Calculated properties

Formula	System	Functional	Remark	Result
AlMe2Cl adsorbed on β-Si3N4(0001) with 6.0 OH and 6.0 NH per nm²	coverage 0.67 × 10¹⁴ cm⁻², molecular state	HSE06-D3//r²SCAN+rVV10	not checked against measurements; counts from the monomer, though the vapour can be largely dimers; the surface is metastable, as it has a lower form; a bond of the surface opens	E_slab+ads − E_slab − E_ads,free -1.65 eV
O2 on a Si0.5Ge0.5(100) slab with Si-bound OH and Ge-bound H on each dimer, on alternating sides of the row	coverage 0.82 × 10¹⁴ cm⁻², molecular state	r²SCAN+rVV10	not checked against measurements; the gap nearly closes, so it's sensitive to the cell and method; one random arrangement of the alloy; at best metastable, as a reacted form is lower in r2SCAN+rVV10; a bond of the surface opens	E_slab+ads − E_slab − E_ads,free -0.54 eV
MoO2Br2 on the (110) surface of molybdenum precovered with 5.3 hydrogen atoms per nm²	periodic surface cell of 1.12 square nanometres	rev-vdW-DF2	this method missed its lab check on clean surfaces; it may split as it lands	chemisorption or physisorption energy (negative if bound) -5.34 eV; adsorption energy penalty vs. the clean surface (positive = weaker binding) 0.10 eV
HNMe2 adsorbed on bare monoclinic HfO2(001)	coverage 0.95 × 10¹⁴ cm⁻², molecular state	ωB97M-V//r²SCAN+rVV10	the surface is metastable, as it has a lower form	E_slab+ads − E_slab − E_ads,free -1.76 eV